Crystal  Case  Theory  Remark  Result
4H-SiC slab with a bare (11-20) face  C atom (bonded to 3 H and C) of intact adsorbed EtSH, coverage 0.93 per nm²  HSE06 ΔSCF on r2SCAN+rVV10 geometries  not checked against measurements; at best metastable, as a reacted form is lower  core-level C 1s binding-energy shift (relative to C bonded to 3 H and C in gaseous EtSH) -0.21 eV
amorphous mixed oxide of indium, gallium and zinc in the atomic proportions 1:3:2  Zn atom (bonded to 2 O and 1 H; to 3 O without the defect; 1.51 Å from the defect) at an O vacancy with one H 2.1 Å away (charge -1; as H on metal; the missing O was bonded to 1 In, 1 Ga and 1 Zn; the metals nearest to the vacant site are Zn at 1.5 Å, Ga at 1.6 Å, In at 2.4 Å, Ga at 3.1 Å and Zn at 3.3 Å)  LAK on r2SCAN geometries  such values missed their lab check; a learned potential made the glass; the structure isn't a minimum in HSE06; metals trap two of the electrons, and in HSE06 such forms are almost never as stable as charge +1; the sign means little, as η is near 1  quadrupole coupling C_Q of ⁶⁷Zn -17.6 MHz
amorphous In-Ga oxide (In:Ga = 1:1)  In atom (bonded to 4 O and 1 H; to 5 O without the defect; 1.84 Å from the defect) at interstitial H (charge -1; as H on metal; nearest metals Ga at 1.7 Å, In at 1.8 Å, Ga at 2.7 Å, In at 3.1 Å and Ga at 3.3 Å)  r2SCAN meta-GGA  not checked against measurements; a learned potential made the glass; usually not the lowest form at this charge; includes a lasting rearrangement of the glass; without the cell's charged background, about 0.2 eV higher per unit of positive charge; with the core hole its sign may differ  initial-state In 1s binding-energy shift (relative to its element's mean in the defect-free film) 0.76 eV; initial-state In 1s binding-energy shift (relative to the same atom without the defect) 0.69 eV
amorphous mixed oxide of indium, gallium and zinc in the atomic proportions 3:1:2  10 non-hydroxyl O atoms (those within 4 Å of the defect) at interstitial H (charge -1; as a hydroxyl; nearest metals Zn at 2.4 Å, Zn at 2.5 Å, Ga at 2.9 Å, Ga at 3.2 Å and In at 3.3 Å)  r2SCAN meta-GGA  not checked against measurements; a learned potential made the glass; it may ionize in a larger cell; metals trap two of the electrons, and in HSE06 such forms are almost never as stable as charge +1; includes a lasting rearrangement of the glass; without the cell's charged background, about 0.2 eV higher per unit of positive charge  mean initial-state O 1s binding-energy shift (relative to the same atoms without the defect) -0.21 eV
amorphous Ga-Zn oxide (Ga:Zn = 1:5)  O atom (bonded to 2 Ga and 2 Zn at 1.88 to 2.18 Å), defect-free, quenched sample 4  LAK on r2SCAN geometries  such values missed their lab check; a learned potential made the glass; the sign means little, as η is near 1  quadrupole coupling C_Q of ¹⁷O 2.39 MHz
p(2×2)-O/Ir(111) (0.25 ML, fcc hollow)  surface Ir atom (bonded to 9 Ir, and to C of the adsorbate; 1.1 Å below the adsorbate-free surface's top heavy atom) beside intact adsorbed (1,3-cyclohexadiene)(methylcyclopentadienyl)iridium, coverage 0.98 per nm²  RPBE ΔSCF on r2SCAN+rVV10 geometries  its lab check passed, but had no case like this; partly dissociated, with a bond stretched by over 18%; a bond of the surface opens  core-level Ir 4f7/2 binding-energy shift (relative to the substrate's own line) -0.40 eV
amorphous SiO2 slab bearing 4.1 OH per square nanometer of surface  gain peak (mostly the C-H stretch of CH2 bonded to C and N; the lower in wavenumber of 2 such) in the infrared difference spectrum (after less before, reacting groups only, field normal to the surface, 20 cm-1 line width) of the step O-H* + SiMe3(NC4H8) → O-SiMe2(NC4H8)* + CH4, 1.5 nm² cell  r2SCAN+rVV10  not checked against measurements; one small patch, and a learned potential made the glass; the product may have lower forms  infrared intensity gained (per cell, as that of one line of the same height) 21 km/mol
Ti(CH2)* ⟶ Ti* + CH2* dissociation on the mixed Si/Ti-terminated (0001) facet of Ti5Si3  -  rev-vdW-DF2  this method missed its lab check; the program warned about an electronic state; the saddle has no imaginary mode on a rigid slab  activation barrier from the adsorbed reactant 0.04 eV
aluminum nitride (AlN)  Zr-for-Al substitution adjacent to a Zn-for-Al substitution, charge 0, atom: Zr with 4 N at 2.01 to 2.05 Å, part of the defect  PBEsol ΔSCF on r2SCAN geometries  such values missed their lab check, which had only other elements  core-level Zr 3d binding-energy shift (relative to Zr on Al's site at charge +1) -0.65 eV
Al occupying Ru sites at the coincidence-lattice interface of RuAl(110) against N-terminated TiN(111)  substituting on the most open Ru site, one antisite atom per 1.64 nm², matched at 13:21 surface cells, rotated by 11.3°, TiN strained by 1.7% and -1.2%  r2SCAN meta-GGA  not checked against measurements; an idealized interface, with no sites tried inside the TiN  segregation energy from a substitutional site in bulk RuAl (negative if bound) -0.10 eV
vapor-phase conversion of IrCl(CO)2 and N2O to IrOCl(CO)2 and N2 via oxygen transfer  -  ωB97X-D3(BJ)  -  activation entropy at 298 K and 1 bar (from separated reactants, singlet path) -136.6 J/(mol K); zero-point contribution to the activation enthalpy (from separated reactants, singlet path) -6.1 kJ/mol
NH3-assisted hydrolysis of the Ta–O bond in the Ta2O5 cluster model TaO(OH)2-OTaO(OH)2 in aqueous solution  3 further explicit waters, etchant at 1 mol/L, hydrolysis  B3LYP-D4/C-PCM  this method missed its lab check; rough, as its top isn't a saddle; the metal has fewer neighbors than in many solids, so may react far more easily than its film; the metal may hold too few waters; ωB97M-V's barriers on metals are below measured ones; forms with a further bridge, which can be much lower, were left out  Gibbs energy rise at 25 °C (between the two points that set ωB97M-V's barrier) 60.0 kJ/mol
the reaction CH3OH* → CH3O* + H* on Ru(0001) precovered with 9.8 CO per nm²  1.02 nm² cell  harmonic transition-state theory on optB88-vdW//rev-vdW-DF2  the same calculation in rev-vdW-DF2 missed its lab check on clean surfaces' barriers; the barrier may be too high, as the path starts above the reactants' lowest state; any barrier to entering the layer is left out  log10 of the reaction probability per collision from the gas (300 °C, if the layer doesn't block it) -3.4
hydroxylated anatase TiO2(001), with 4.7 terminal OH per nm²  O atom (in C3H6O; bonded to C, and to Ti of the surface; accepting an H bond from O) of reacted acetone (turned into C3H7O2 (with OH from the slab, on Ti)), coverage 0.78 per nm²  r2SCAN ΔSCF on r2SCAN+rVV10 geometries  the real surface's full reconstruction is left out; other products may be lower  core-level O 1s binding energy (from the vacuum level of the adsorbate-free surface, calibrated to one measured line) 536.77 eV; core-level O 1s binding-energy shift (relative to the substrate's own line) 1.11 eV; initial-state part of the O 1s shift (relative to the substrate's own line) 0.30 eV; final-state (screening) part of the O 1s shift (relative to the substrate's own line) 0.81 eV
amorphous oxide of Ga and Zn in the atomic ratio 2:1  O atom (bonded to 3 Ga; to 2 Ga and 1 Zn without the defect; 2.77 Å from the defect) at interstitial H (charge +1; as a hydroxyl; nearest metals Ga at 2.4 Å, Ga at 2.5 Å, Zn at 2.5 Å, Ga at 2.6 Å and Ga at 3.4 Å)  LAK on r2SCAN geometries  such values missed their lab check; a learned potential made the glass; includes a lasting rearrangement of the glass  quadrupole coupling C_Q of ¹⁷O 5.47 MHz
the gas-phase ligand exchange TiF4 + SiCl(CH3)3 → TiClF3 + SiF(CH3)3  -  transition-state theory with Eckart tunneling on ωB97M-V//ωB97X-D3(BJ)  not checked against measurements  log10 of the rate constant in cm³ molecule⁻¹ s⁻¹ (100 °C, high-pressure limit) -24.6; log10 of the rate constant in cm³ molecule⁻¹ s⁻¹ (200 °C, high-pressure limit) -22.6; log10 of the rate constant in cm³ molecule⁻¹ s⁻¹ (300 °C, high-pressure limit) -21.2; log10 of the rate constant in cm³ molecule⁻¹ s⁻¹ (400 °C, high-pressure limit) -20.2